DFT results

α-quartz SiO2 (space group P3221), Ag on Si's site, charge -2, spin 1/2, about C2 symmetry, nucleus: O with 2 Si at 1.62 to 1.65 Å, 4.43 Å from the atom with the most spin, mean of 2 alike
functional: r2SCAN on HSE06 geometries
oxygen-17 quadrupole coupling constant (QCC): -4.56 MHz
Voronoi spin population of the atom: 0.011 electrons

monoclinic HfO2 (space group P21/c), interstitial Ti, charge -1, spin 1/2, about C1 symmetry, nucleus: O with 4 Hf at 2.12 to 2.24 Å, 4.53 Å from the atom with the most spin
functional: HSE06
remark: the sign means little, as η is near 1
oxygen-17 quadrupole coupling constant (QCC): -0.54 MHz
EFG asymmetry parameter η: 0.92